Task: estimate the r2SCANh+SOC result for a neutral Sb_{In} center (site 2 of 3) in In₅AlSb₆ (P4̄m2) (24-site supercell).
Answer: theoretical width of the largest electronic gap close to EF 0.205 eV and theoretical electronic gap between occupied and empty levels 0.205 eV

Q: What does DFT-r2SCAN give for a neutral Y_{Sc} center in YScB₄ (P6/mmm) (24-site supercell)?
A: The near-Fermi-level density of states (DOS, window half-width ≈ 0.4 eV) is 0.286 states/eV per atom.

Task: estimate the SG4 result for a neutral V_{Ge} center (site 1 of 6) in SnGe (P3m1) (36-site supercell).
Answer: near-Fermi-level density of states (DOS, window half-width ≈ 0.4 eV) 0.269 states/eV per atom

Task: estimate the WC result for Cs₂ZnSnTe₂Se₂ (C2) (remark: doubtful: it includes the strain energy of another functional's geometry).
Answer: enthalpy of mixing ΔH_mix from the I4̄2m end members Cs₂ZnSnTe₄ and Cs₂ZnSnSe₄ 13.39 meV/atom

Q: What does HSE12s give for Al₃As₂Sb (P6₃mc)?
A: The theoretical min. direct gap is 1.387 eV.

Q: What does DFT-PBEsol give for FeNi₆ (R3̄)?
A: The elastic stiffness constant C13 is 124.9 GPa, the elastic stiffness constant C33 is 429.7 GPa, the elastic stiffness constant C44 is 92.76 GPa, the maximum site-projected spin moment is 2.750 μB, the Poisson's ratio νH in the Hill approximation is 0.297 and the vL (polycrystal) is 6.321 km/s.

Q: What does DFT-r2SCAN give for an In_{Mo} center in filled β-Mn-type Mo₃Pt₂N (substitution level 1/12)?
A: The theoretical electronic gap between occupied and empty levels is 0.000 eV.

Q: What does r2SCAN+rVV10 give for TaSnPtS₆ (Cm)?
A: The near-Fermi-level density of states (DOS, window half-width ≈ 0.2 eV) is 0.404 states/eV per atom.

Q: What does r2SCAN+D3(BJ) give for a neutral Al vacancy (site 4 of 4) in YSc3Al4N8 (Cm) (48-atom cell) (remark: doubtful: the moment doesn't fit the electron count, so bands are partly filled on this k-mesh)?
A: The total spin moment ms of the cell is 2.201 μB and the maximum site-projected spin moment is 0.463 μB.

Task: estimate the r2SCAN+D3(BJ) result for HfZr₃NbS₁₀ (P3m1).
Answer: near-Fermi-level density of states (DOS, window half-width ≈ 0.4 eV) 0.202 states/eV per atom

Task: estimate the DFT-HSE06 result for PdNi₅(101̄0) (P3̄m1) (d_slab = 11.0 Å) (remark: doubtful: it includes the strain energy of another functional's geometry).
Answer: surface energy σ 1.6 J/m2

Q: What does HSEsol give for SrRuIrSi₂(100) (I4̄m2) (d_slab = 10.4 Å)?
A: The theoretical band gap is 0.0 eV.

Task: estimate the DFT-PBEsol result for Sn₃Ge₄C (R3m).
Answer: volume per atom 24 Å^3/atom

Task: estimate the HISS result for a 2D sheet of TeAsCl (P6₃mc) (layer count 2) (remark: doubtful).
Answer: valence band maximum below the vacuum level 7.9 eV

Task: estimate the DFT-HSE06 result for LiZrCu₂Au₂ (Imm2) (remark: doubtful: it includes the strain energy of another functional's geometry).
Answer: formation energy per atom -0.2 eV atom⁻¹

Task: estimate the N12 result for a neutral V_{Fe} center (10-fold site) in Fe₃GeTe₂ (P6₃/mmc) (36-site supercell).
Answer: near-Fermi-level density of states (DOS, window half-width ≈ 0.4 eV) 0.910 states/eV per atom, spin polarisation of the electronic states near the Fermi level -25.12 %, total spin moment ms of the cell 33.14 μB and maximum site-projected spin moment 2.474 μB

Task: estimate the DFT-HSE06 result for Mg₂PdAu₆(010) (C2/m) (d_slab = 7.9 Å) (remark: doubtful).
Answer: near-Fermi-level density of states (DOS, window half-width ≈ 0.2 eV) 0.269 states/eV per atom

Q: What does DFT-r2SCAN give for IrRh2S8 (P-1)?
A: The near-Fermi-level density of states (DOS, window half-width ≈ 0.4 eV) is 0.357 states/eV per atom and the enthalpy of mixing ΔH_mix from the R3̄ end members Ir₃S₈ and Rh₃S₈ is 3.623 meV/atom.

Task: estimate the DFT-PBEsol result for CuPdCo₈Ni (Cm).
Answer: formation energy per atom 0.1 eV atom⁻¹

Q: What does DFT-r2SCAN give for Ta₅Rh₄Pd(101) (P4/mmm) (d_slab = 11.2 Å)?
A: The near-Fermi-level density of states (DOS, window half-width ≈ 0.2 eV) is 0.785 states/eV per atom.

Task: estimate the DFT (LDA) result for InAlSe₂(100) (C2/c) (d_slab = 12.0 Å).
Answer: valence band maximum below the vacuum level 5.5 eV

Task: estimate the LDA+SOC result for LuIrAl (P-62m).
Answer: near-Fermi-level density of states (DOS, window half-width ≈ 0.4 eV) 0.605 states/eV per atom

Task: estimate the PET-MAD-S 1.6 (machine-learned potential) result for MgPb₃SnS₅(112̄0) (R3m) (d_slab = 6.1 Å).
Answer: surface energy σ 0.5 J/m2

Q: What does rVV10 give for a neutral V_{Te} center in ZrPtS₃Te (P3m1) (pure-element reservoirs, 24-atom supercell)?
A: The E_form is 1.5 eV.